DFT results

HSE06 run on BAl4As4Sb (No. 119) finished: theoretical smallest direct gap = 1.101 eV
r2SCAN0 run on 3R-WS2 (R3m) finished: theoretical smallest direct gap = 3.102 eV; vs measured: smallest direct gap = 2.06 eV (3R, 77 K, A exciton transition energy, exciton binding not added)
B3LYP run on TlKH2I4 (No. 97) finished: theoretical smallest direct gap = 4.303 eV
HSE06 run on tritin tetraoxide (No. 14), +2% axial strain along [001] at fixed cross-section finished: theoretical smallest direct gap = 2.700 eV
PBEsol+D3(BJ) run on SnCd2SiP4 (No. 121) finished: theoretical smallest direct gap = 0.177 eV
HSEsol run on Ga3Al2AsSb4 (Imm2), +1.5% uniaxial strain along [010], other dimensions held finished: theoretical smallest direct gap = 0.808 eV
B1WC run on Bi3Al2Ga (No. 31), at the lattice parameters of GaAl2Sb3 finished: theoretical smallest direct gap = 0.454 eV
HSE06 run on Mg5ZnO6 (P4/mmm), at 6 GPa finished: theoretical smallest direct gap = 5.845 eV
vdW-DF-cx run on dilanthanum triselenide (No. 12), at the lattice parameters of Y2Se3 finished: theoretical smallest direct gap = 1.221 eV; vs measured: unstrained La2Se3 (I-43d): band gap = 2.3 eV
HSEsol run on Ca3Sr3As4P2 (P-62m) finished: theoretical smallest direct gap = 1.441 eV
evGW0@r2SCAN run on Zr2HfBa3O9 (No. 164), +2.25% [0001]/[11-20] shear strain finished: theoretical smallest direct gap = 5.216 eV
LDA run on Rb4I3BrF4 (Amm2) finished: theoretical smallest direct gap = 1.555 eV